Within r2SCAN on r2SCAN+rVV10 geometries, an O atom (in C9H24N3O3Zr; bonded to H and O) of the adsorbed product of the step O-Zr(NEtMe)3* + O3 → O-Zr(NEtMe)2(NMeCHMe-OOOH)* (earlier: Zr(NEtMe)4 binds at O-H and loses NEtMe as HNEtMe) on α-cristobalite SiO2(101) with 4.9 single silanols per nm² (coverage 0.61 per nm²) (remark: the product may have lower forms) is found to have a Q$_{Bader}$ of O (ground state) of -0.62 e.
Si on Hf's site next to Y on Hf's site in monoclinic HfO2 in P21/c (charge -1) was studied in DFT-r2SCAN, where its Bader charge on a single O atom at 4.1 Å from the defect centre equals -1.30 e, its Bader charge on a single O atom at 4.3 Å from the defect centre equals -1.35 e, its Bader charge on a single Hf atom at 4.6 Å from the defect centre equals 2.64 e and its Bader charge on a single Hf atom at 4.7 Å from the defect centre equals 2.64 e.
Within r2SCAN on r2SCAN+rVV10 geometries, a surface O atom (bonded to 2 H and 2 La; donating an H bond to O; 0.1 Å above the adsorbate-free surface's top heavy atom) beside reacted SiMe3Cl (split into C3H9Si (on O) and Cl (on La)) on hydroxylated hexagonal La$_{2}$O$_{3}$(0001) (10.0 OH/nm²) (0.83 nm⁻² coverage) (remark: one of several forms of this termination; the surface is metastable, as it has a lower form; other products may be lower) is found to have a Q$_{Bader}$ of O (ground state) of -1.38 e.
A Ge–Cl defect pair (Ge$_{\mathrm{Zr}}$–Cl$_{\mathrm{O}}$) in monoclinic ZrO$_{2}$ in P2$_{1}$/c (O site (3 × Zr, 2.05–2.16 Å), q = -1) was studied in DFT-r2SCAN, where its Bader charge on a single O atom at 4.9 Å from the defect centre equals -1.30 e and its Bader charge on a single O atom at 5.0 Å from the defect centre equals -1.30 e.
A surface O atom (bonded to 2 In, and to Si of the adsorbate; level with the adsorbate-free surface's top heavy atom) beside the adsorbed product of the step O-H* + SiH(NMe2)3 → O-SiH(NMe2)2* + HNMe2 on bixbyite (Ia-3) In$_{2}$O$_{3}$ with a hydroxylated (111) face carrying bridging OH at an areal density of 3.4 nm⁻² (0.56 nm⁻² coverage) was studied in r2SCAN on r2SCAN+rVV10 geometries (remark: the product may have lower forms), where its Q$_{Bader}$ of O (ground state) equals -1.51 e and its q$_{Bader}$(O) with the core hole (hole charge included) equals -0.89 e.
Within DFT-r2SCAN, a Si–N defect pair (Si$_{\mathrm{Al}}$–N$_{\mathrm{O}}$) in sapphire (Al$_{2}$O$_{3}$) (q = -2) is found to have an average net Bader charge of 2 oxygen atoms at a distance of 2.0 Å from the defect centre of -1.70 e, a Bader charge on a single Al atom at 2.4 Å from the defect centre of 2.50 e, a Bader charge on a single Al atom at 2.5 Å from the defect centre of 2.49 e, an average net Bader charge of 2 oxygen atoms at a distance of 2.6 Å from the defect centre of -1.65 e, a Bader charge on a single Al atom at 2.7 Å from the defect centre of 2.50 e and an average net Bader charge of 3 oxygen atoms at a distance of 2.9 Å from the defect centre of -1.69 e.
A Mg–F defect pair (Mg$_{\mathrm{Ga}}$–F$_{\mathrm{O}}$) in β-Ga$_{2}$O$_{3}$ (charge 0, on the O site with 3 Ga at 1.84 to 1.94 Å and the Ga site with 6 O at 1.94 to 2.07 Å, atom: O with 2 Ga at 1.80 to 1.91 Å and 1 Mg at 2.00 Å, 2.0 Å from the defect) was studied in DFT-r2SCAN, where its QTAIM atomic charge of O in the ground state equals -1.35 e and its Δq$_{Bader}$(O) relative to the pristine bulk equals -0.05 e.